Computed values

Li₃Ba₂CdBi₄ in P-4m2 was studied in r2SCAN+rVV10, where its calculated band gap including spin-orbit coupling equals 0.00 eV.
Within DFT-r2SCAN, Nb₄FeBi₂ in I4/mcm is found to have a dNN(Fe–Fe) of 2.45 Å, a shortest Nb–Fe bond length of 2.63 Å and a shortest Nb–Bi bond length of 2.96 Å.
Within r2SCAN+U+rVV10, KMnBrCl₂ in P4/mmm is found to have a Bader partial charge averaged over K sites of 0.89 e, a Bader partial charge averaged over Mn sites of 1.44 e, a Bader partial charge averaged over Br sites of -0.75 e and a Bader partial charge averaged over Cl sites of -0.79 e.
RbCoMoCl₆ in C2 was studied in r2SCAN+U+rVV10, where its n(Cl 3p) per atom summed over filled states equals 5.5 and its occupied Cl 3p band centre relative to the VBM equals -2.39 eV.
Within r2SCAN shifted to the HSE06 gap, Al₂SiO₅ in Pm is found to have a n∞ of 1.61, a high-frequency dielectric constant ε∞ of 2.58, a n(589 nm) of 1.62, an optical anisotropy Δn in the long-wavelength limit of 0.004, an optical anisotropy Δn (589 nm) of 0.004 and an Abbe number Vd of 83. As measured, Al2SiO5 (sillimanite, Pnma) has a refractive index of 1.666 (at 589 nm, mean of principal indices) and a size of the birefringence of 0.02 (at 589 nm, gamma minus alpha).
Within r2SCAN+U+rVV10, Rb₂CrI₂Cl₂ in Cmce is found to have a Bader partial charge averaged over Rb sites of 0.84 e, a Bader partial charge averaged over Cr sites of 1.28 e, a Bader partial charge averaged over I sites of -0.70 e and a Bader partial charge averaged over Cl sites of -0.78 e.
Ni₂ScTaO₆ in R3 was studied in r2SCAN+U, where its formation energy per atom equals -2.60 eV atom⁻¹.
Within DFT-r2SCAN, Hf₅TaFe₄ in P4/mmm is found to have a maximum sphere-projected spin moment of 1.15 μB.
Sc₂TeS₂ in Immm was studied in r2SCAN+rVV10 shifted to the HSE06 gap, where its n (E ∥ a, λ = 589 nm) equals 3.94, its index of refraction along b at a wavelength of 589 nm equals 3.08 and its nc(589 nm) equals 3.90.
Cu₂CoGa in P4/mmm was studied in DFT-r2SCAN, where its formation energy per atom equals -0.05 eV atom⁻¹.
Sc₂RuGeSi in C2/m was studied in DFT-r2SCAN, where its imaginary dielectric function ε2 (interband only) at 0.5 eV equals 35, its imaginary dielectric function ε2 (interband only) at 0.75 eV equals 34, its imaginary dielectric function ε2 (interband only) at 1 eV equals 28, its imaginary dielectric function ε2 (interband only) at 1.25 eV equals 22, its imaginary dielectric function ε2 (interband only) at 1.5 eV equals 19 and its imaginary dielectric function ε2 (interband only) at 2 eV equals 17.
Rh₂CuAl₈ in C2/m was studied in DFT-r2SCAN, where its shear modulus G equals 47.0 GPa, its E equals 126 GPa, its Poisson ratio equals 0.34, its calculated density equals 4.91 g/cc, its B equals 130 GPa and its elastic anisotropy (universal index) equals 1.3.